## body-centered cubic V, pressurized to 6 GPa
GGA-PBEsol results
calculated electronic band gap: 0.0 eV
lab value: V (Im-3m) at ambient pressure: band gap = 0 eV (a metal, no gap)